Computed values

In6GaAlN8 (Pm), neutral N vacancy (site 7 of 8), 32-atom cell
functional: r²SCAN
mean outward shift of the defect site's first shell of neighbours: 0.037 Å
largest shift of a host atom: 0.322 Å

rhombohedral VMo₇ (R3̄m), neutral vanadium on the molybdenum site (site 2 of 3), simulation box of 32 atoms
functional: r²SCAN
mean outward shift of the defect site's first shell of neighbours: -0.011 Å
largest shift of a host atom: 0.015 Å

tetragonal Ca₂Ni₄ZnP₃ (P4̄m2), neutral phosphorus on the nickel site (site 1 of 3), simulation box of 30 atoms
functional: r²SCAN
mean outward shift of the defect site's first shell of neighbours: 0.171 Å
largest shift of a host atom: 0.360 Å

Hf5S5Se3Te2 (Cm), neutral S vacancy (site 3 of 5), 30-atom cell
functional: r2SCAN+D3(BJ)
mean outward shift of the defect site's first shell of neighbours: 0.327 Å
largest shift of a host atom: 0.383 Å

rhombohedral lanthanum cobalt oxide (LaCoO₃) (R3̄c), neutral lanthanum vacancy, simulation box of 40 atoms
functional: r²SCAN
mean outward shift of the defect site's first shell of neighbours: 0.141 Å
largest shift of a host atom: 0.218 Å

Ba2MnZn2As2O2 (I4/mmm), neutral As vacancy, 36-atom cell
functional: GGA-PBEsol
mean outward shift of the defect site's first shell of neighbours: -0.226 Å
largest shift of a host atom: 0.241 Å

AuCu7 (Fm-3m), neutral Au vacancy, 32-atom cell
functional: r²SCAN
mean outward shift of the defect site's first shell of neighbours: -0.084 Å
largest shift of a host atom: 0.084 Å

trigonal Sn₂Ge₂S₃Se₅ (P3m1), neutral sulfur on the tin site (next to 3 S and 3 Se), simulation box of 36 atoms
functional: r2SCAN+D3(BJ)
mean outward shift of the defect site's first shell of neighbours: -0.073 Å
largest shift of a host atom: 0.152 Å

rhombohedral TaMoS₄ (R3m), neutral sulfur vacancy (site 2 of 4), simulation box of 24 atoms
functional: r2SCAN+D3(BJ)
mean outward shift of the defect site's first shell of neighbours: 0.162 Å
largest shift of a host atom: 0.364 Å

triclinic Sn₃PtS₄Se₄ (P1), neutral selenium vacancy (site 1 of 4), simulation box of 24 atoms
functional: r2SCAN+D3(BJ)
mean outward shift of the defect site's first shell of neighbours: 0.019 Å
largest shift of a host atom: 0.651 Å

monoclinic Si₅C₂Sn₃ (Cm), neutral tin on the silicon site (next to 3 Si and 1 Sn), simulation box of 30 atoms
functional: r²SCAN
mean outward shift of the defect site's first shell of neighbours: 0.202 Å
largest shift of a host atom: 0.296 Å

orthorhombic Hf₅In₃ (Cmmm), neutral indium vacancy (next to 10 Hf and 2 In), simulation box of 32 atoms
functional: r²SCAN
mean outward shift of the defect site's first shell of neighbours: -0.029 Å
largest shift of a host atom: 0.180 Å